Simulation summary

Al(N(CH3)2)2Cl adsorbed on Al-terminated Al3Ta(110) by optB88-vdW//rev-vdW-DF2 (remark: the same calculation in rev-vdW-DF2 missed its lab check on binding energies) → ΔG_ads (harmonic approximation, 200 °C, 10 Pa) -1.54 eV, ΔG_ads (harmonic approximation, 300 °C, 10 Pa) -1.22 eV, ΔG_ads (harmonic approximation, 400 °C, 10 Pa) -0.90 eV
surface-bound CH3C(CH3)C(CH3)CH3 on aluminum-terminated RuAl(100) by optB88-vdW//rev-vdW-DF2 (remark: the same calculation in rev-vdW-DF2 missed its lab check on binding energies) → ΔG_ads (harmonic approximation, 200 °C, 10 Pa) 0.65 eV, ΔG_ads (harmonic approximation, 300 °C, 10 Pa) 0.95 eV, ΔG_ads (harmonic approximation, 400 °C, 10 Pa) 1.25 eV
H2O/Mo(111) by r²SCAN+rVV10//rev-vdW-DF2 (remark: the same calculation in rev-vdW-DF2 missed its lab check on binding energies) → ΔG_ads (harmonic approximation, 200 °C, 10 Pa) 0.17 eV, ΔG_ads (harmonic approximation, 300 °C, 10 Pa) 0.38 eV, ΔG_ads (harmonic approximation, 400 °C, 10 Pa) 0.59 eV
Si3H8(ads) on hex. MoSi2(10-11) (Si-term.) by r²SCAN+rVV10//rev-vdW-DF2 (remark: the same calculation in rev-vdW-DF2 missed its lab check on binding energies) → ΔG_ads (harmonic approximation, 200 °C, 10 Pa) 0.72 eV, ΔG_ads (harmonic approximation, 300 °C, 10 Pa) 0.96 eV, ΔG_ads (harmonic approximation, 400 °C, 10 Pa) 1.20 eV
SiH3Cl adsorbed on Ni-terminated δ-Ni2Si(100) (axes b < a < c) by r²SCAN+rVV10//rev-vdW-DF2 (remark: the same calculation in rev-vdW-DF2 missed its lab check on binding energies) → ΔG_ads (harmonic approximation, 200 °C, 10 Pa) -0.89 eV, ΔG_ads (harmonic approximation, 300 °C, 10 Pa) -0.63 eV, ΔG_ads (harmonic approximation, 400 °C, 10 Pa) -0.38 eV
Ru(CH2CHCHCH2)(CO)3 adsorbed on Ru(0001) by RPBE//rev-vdW-DF2 (remark: the same calculation in rev-vdW-DF2 missed its lab check on binding energies) → ΔG_ads (harmonic approximation, 200 °C, 10 Pa) -0.18 eV, ΔG_ads (harmonic approximation, 300 °C, 10 Pa) 0.13 eV, ΔG_ads (harmonic approximation, 400 °C, 10 Pa) 0.45 eV
Al(N(CH3)2)3 adsorbed on the Al-terminated Al3Ti(110) surface by rev-vdW-DF2 (remark: this method missed its lab check on binding energies) → ΔG_ads (harmonic approximation, 200 °C, 10 Pa) -1.11 eV, ΔG_ads (harmonic approximation, 300 °C, 10 Pa) -0.79 eV, ΔG_ads (harmonic approximation, 400 °C, 10 Pa) -0.47 eV
SiH3N(C(CH3)(NCH3))(CH3) adsorbed on Si-terminated MnP-type RhSi(011) (axes b < a < c) by rev-vdW-DF2 (remark: this method missed its lab check on binding energies; some starts fell apart, so it may be short-lived) → ΔG_ads (harmonic approximation, 200 °C, 10 Pa) -0.18 eV, ΔG_ads (harmonic approximation, 300 °C, 10 Pa) 0.12 eV, ΔG_ads (harmonic approximation, 400 °C, 10 Pa) 0.42 eV
AlI on the Al/Ni-terminated (110) surface of NiAl by RPBE//rev-vdW-DF2 (remark: the same calculation in rev-vdW-DF2 missed its lab check on binding energies) → ΔG_ads (harmonic approximation, 200 °C, 10 Pa) -0.81 eV, ΔG_ads (harmonic approximation, 300 °C, 10 Pa) -0.56 eV, ΔG_ads (harmonic approximation, 400 °C, 10 Pa) -0.32 eV
surface-bound CH3CH(CH3)NCCH2 on silicon-terminated CoSi2(111) by RPBE//rev-vdW-DF2 (remark: the same calculation in rev-vdW-DF2 missed its lab check on binding energies) → ΔG_ads (harmonic approximation, 200 °C, 10 Pa) 0.34 eV, ΔG_ads (harmonic approximation, 300 °C, 10 Pa) 0.65 eV, ΔG_ads (harmonic approximation, 400 °C, 10 Pa) 0.95 eV
C2H2 adsorbed on Si-terminated TiSi2(111) (Strukturbericht C54) by r²SCAN+rVV10//rev-vdW-DF2 (remark: the same calculation in rev-vdW-DF2 missed its lab check on binding energies) → ΔG_ads (harmonic approximation, 200 °C, 10 Pa) -1.32 eV, ΔG_ads (harmonic approximation, 300 °C, 10 Pa) -1.06 eV, ΔG_ads (harmonic approximation, 400 °C, 10 Pa) -0.80 eV
MoF3 adsorbed on Mo/N-terminated β-Mo2N(001) by optB88-vdW//rev-vdW-DF2 (remark: the same calculation in rev-vdW-DF2 missed its lab check on binding energies) → ΔG_ads (harmonic approximation, 200 °C, 10 Pa) -3.25 eV, ΔG_ads (harmonic approximation, 300 °C, 10 Pa) -2.95 eV, ΔG_ads (harmonic approximation, 400 °C, 10 Pa) -2.66 eV